According to PET-MAD-S 1.6 (machine-learned potential), BrC4IK2N4 (No. 12) has a highest zone-centre vibration of the computed cell of 2168 cm⁻¹. At the PET-MAD-S 1.6 (machine-learned potential) level, Pb5S2Se4Sn3Te2 (No. 139) shows a highest zone-centre vibration of the computed cell of 207.8 cm⁻¹. According to PET-OMAD-S (machine-learned potential), Ru6GaGe (ruthenium gallium germanide) (No. 187) has a highest zone-centre vibration of the computed cell of 261.3 cm⁻¹. According to GFN1-xTB (tight binding), Pt16BiSb (platinum bismuth antimonide) (No. 12) has a highest zone-centre vibration of the computed cell of 170.1 cm⁻¹. According to SevenNet-0 (machine-learned potential), Ga4Fe4N (gallium iron nitride) (No. 139) has a highest zone-centre vibration of the computed cell of 602.5 cm⁻¹. At the MACE-MPA-0 (machine-learned potential) level, MgWO4 (magnesium tungsten oxide) (No. 88) shows a highest zone-centre vibration of the computed cell of 833.7 cm⁻¹. At the PET-MAD-S 1.6 (machine-learned potential) level, CaCdMg2Se3Te (No. 71) shows a highest zone-centre vibration of the computed cell of 262.3 cm⁻¹. According to PBEsol, K3NaNb4O12 (potassium sodium niobium oxide) (No. 229) has a highest zone-centre vibration of the computed cell of 859.4 cm⁻¹. According to PET-OMat-S (machine-learned potential), Cl2I2Na2Sn (No. 65) has a highest zone-centre vibration of the computed cell of 162.6 cm⁻¹ and an energy of mixing from Na2SnI4 and Na2SnCl4 in the Cmmm structure of 8.055 meV/atom. According to SevenNet-l3i5 (machine-learned potential), LiCu2AgO4 (lithium copper silver oxide) (No. 25) has a highest zone-centre vibration of the computed cell of 547.8 cm⁻¹. At the rigid-ion Morse (force field) level, Sr2TiSnO6 (strontium titanium tin oxide) (No. 225) shows a highest zone-centre vibration of the computed cell of 872.6 cm⁻¹. According to PBEsol+D3(BJ), F6GaH6InN2 (No. 8) has a highest zone-centre vibration of the computed cell of 3336 cm⁻¹ and an energy of mixing from H3GaNF3 and H3InNF3 in the Aem2 structure of -0.570 meV/atom. According to PET-OMAD-S (machine-learned potential), ordered Cu4Sn0.5Ge0.5 (No. 89) has a highest zone-centre vibration of the computed cell of 274.1 cm⁻¹. At the MACE-MPA-0 (machine-learned potential) level, Fe4Ga2SnGe (iron gallium tin germanide) (No. 139) (remark: doubtful: it relaxed to a cell whose proportions differ from the given one's by over 8%) shows a highest zone-centre vibration of the computed cell of 254.0 cm⁻¹ and an energy of mixing from Fe4Ga3Ge and Fe4Sn3Ge in the P4/mmm structure of 8.965 meV/atom. According to PBEsol, YScTa2O8 (yttrium scandium tantalum oxide) (No. 3) has a highest zone-centre vibration of the computed cell of 810.3 cm⁻¹, a median energy of the optical transitions of 7.755 eV and an energy of mixing from YTaO4 and ScTaO4 in the P2/c structure of 21.51 meV/atom. According to SevenNet-0+D3(BJ) (machine-learned potential), H2Al2TeSeO10 (C2) has a highest zone-centre vibration of the computed cell of 3628 cm⁻¹. At the PET-OMat-S (machine-learned potential) level, Sc4Ni8Pt8Zn3Au (Fmm2) shows a highest zone-centre vibration of the computed cell of 338.6 cm⁻¹ and an energy of mixing from ScNi2Pt2Au and ScNi2Pt2Zn in the Imm2 structure of -7.139 meV/atom. According to PBEsol, PbSSnTe (No. 25) has a highest zone-centre vibration of the computed cell of 186.1 cm⁻¹. At the r2SCAN level, Al2Ga2PSb3 (Amm2) shows a highest zone-centre vibration of the computed cell of 383.1 cm⁻¹. At the r2SCAN+D3(BJ) level, C7NH3Se (No. 1) shows a highest zone-centre vibration of the computed cell of 3205 cm⁻¹. According to SevenNet-0 (machine-learned potential), Pb6Sn2Te3SSe4 (Cm) has a highest zone-centre vibration of the computed cell of 166.8 cm⁻¹ and an energy of mixing from Pb3SnS2Se2 and Pb3SnTe2Se2 in the R-3m structure of 4.73 meV/atom. According to MACE-MPA-0 (machine-learned potential), BaCaScTaO6 (F-43m) has a highest zone-centre vibration of the computed cell of 820.8 cm⁻¹. At the SevenNet-l3i5 (machine-learned potential) level, the V-Cu-Ni compound V4Cu3Ni (No. 42) shows a highest zone-centre vibration of the computed cell of 282.7 cm⁻¹. At the MACE-MPA-0 (machine-learned potential) level, AgCu2InO8P2 (No. 12) shows a highest zone-centre vibration of the computed cell of 1072 cm⁻¹.